Crystal & Space group & Method & Remark & Result \\
\hline
monoclinic Zn$_{2}$Cd$_{2}$Mg$_{2}$Se$_{5}$S & C2 & GGA-PBEsol & without LO-TO splitting & highest zone-center phonon frequency 328 cm-1 \\
monoclinic HfBaS$_{3}$ & C2/m & HSE & - & mean electron effective mass 0.37 m_e \\
monoclinic RuRb$_{4}$O$_{4}$ & C2/m & DFT-LDA & doubtful: it includes the strain energy of another functional's geometry & formation energy -1.5 eV/atom \\
orthorhombic NiY$_{2}$Ge & Amm2 & PET-OMat-S (machine-learned potential) & - & lowest optical phonon at the zone centre (negative if imaginary) 113.8 cm⁻¹ \\